crystal	symmetry	system	functional	remark	result
hexafluoroacetylacetone (enol) adsorbed on bare monoclinic ZrO2(-111)	-	non-dissociative adsorption, θ = 0.75 nm⁻²	ωB97M-V//r2SCAN+rVV10	not checked against measurements; at best metastable, as a reacted form is lower in r2SCAN+rVV10	adsorption energy (negative if bound) -2.74 eV
C-face 4H-SiC(000-1) with 1 ML of H in on-top sites	-	surface C atom (bonded to 3 Si, and to O of the adsorbate; level with the adsorbate-free surface's top heavy atom) beside reacted atomic O (turned into OH (with H from the slab, on C)), at a coverage of 1.02/nm²	HSE06 ΔSCF on r2SCAN+rVV10 geometries	other products may be lower	C 1s binding energy (referenced to the vacuum level of the adsorbate-free surface, calibrated to one measured line) 287.68 eV; C 1s binding energy shift relative to the substrate peak 1.72 eV
CoSi2(111) (bare, Si-Co-Si termination)	-	C atom (bonded to 3 H and N; one of 8 alike) of intact adsorbed Zr(NMe2)4, at a coverage of 0.91/nm²	r2SCAN ΔSCF on r2SCAN+rVV10 geometries	not checked against measurements	ΔBE(C 1s) vs. C bonded to 3 H and N in Zr(NMe2)4(g), after adding the work function Φ of the adsorbate-free surface -0.11 eV; initial-state part of the C 1s shift (relative to C bonded to 3 H and N in gaseous Zr(NMe2)4, after adding the adsorbate-free surface's work function) 1.96 eV; final-state (screening) part of the C 1s shift (relative to C bonded to 3 H and N in gaseous Zr(NMe2)4, after adding the adsorbate-free surface's work function) -2.07 eV
amorphous In-Ga-Zn-O (In:Ga:Zn = 3:2:1)	-	In atom (neighbours O at 2.11, 2.13, 2.17, 2.18, 2.20 and 2.61 Å; nearest metal Zn at 3.14 Å; 3.73 Å from the defect) at an O vacancy (charge +1; the missing O was bonded to 2 In and 2 Ga; nearest metals In at 2.1 Å, Ga at 2.3 Å, In at 2.3 Å, Ga at 2.4 Å and In at 3.0 Å)	LAK on r2SCAN geometries	a learned potential made the glass; it may ionize in a larger cell; this form is never the stable one in HSE06	s-orbital spin population in the atom's PAW sphere 0.006 electrons; p spin population ρp inside the atom's PAW sphere 0.000 electrons; on-site d spin population (PAW sphere) 0.000 electrons
amorphous In-Ga-Zn-O (In:Ga:Zn = 10:1:1)	-	O atom (bonded to 3 In; 3.13 Å from the defect) at an O vacancy holding one H (charge +1; as H on metal; the missing O was bonded to 4 In; nearest metals In at 2.2 Å, In at 2.2 Å, In at 2.3 Å, In at 2.3 Å and In at 3.4 Å)	LAK on r2SCAN geometries	such values missed their lab check; a learned potential made the glass	¹⁷O quadrupolar coupling constant C_Q 2.29 MHz
β-trisilicon tetranitride	P63/m	N-on-Si antisite defect, charge 0, spin 1/2, about C1 symmetry, nucleus: Si with 4 N at 1.72 to 1.79 Å, 2.76 Å from the atom with the most spin	r2SCAN on HSE06 geometries	the isotropic part lacks core polarization	A_iso(²⁹Si) -5.18 MHz; silicon-29 dipolar hyperfine coupling constant (A∥ − A_iso)/2 -1.54 MHz
gaseous Ru(acac)(cod)	-	name: (acetylacetonato)(1,5-cyclooctadiene)ruthenium	binary-encounter-Bethe (BEB) theory on Hartree-Fock orbitals with an ωB97M-V threshold	not checked against measurements; Hartree-Fock's electronic state may differ from DFT's	electron collisional ionisation rate coefficient in a Maxwellian plasma with kT_e = 2 eV 1.3e-15 m³/s; electron collisional ionisation rate coefficient in a Maxwellian plasma with kT_e = 3 eV 8.6e-15 m³/s; electron collisional ionisation rate coefficient in a Maxwellian plasma with kT_e = 5 eV 5.1e-14 m³/s; electron collisional ionisation rate coefficient in a Maxwellian plasma with kT_e = 10 eV 2.6e-13 m³/s
bare (111)-oriented iridium surface	-	C atom (in C2H6Ga; bonded to 3 H and Ga; one of 2 alike) of the adsorbed product of the step GaMe3 → GaMe2* + Me*, at a coverage of 0.98/nm²	RPBE ΔSCF on r2SCAN+rVV10 geometries	its lab check passed, but had no case like this; the product may have lower forms	EB(C 1s) (EF = 0, calibrated to one experimental line) 282.76 eV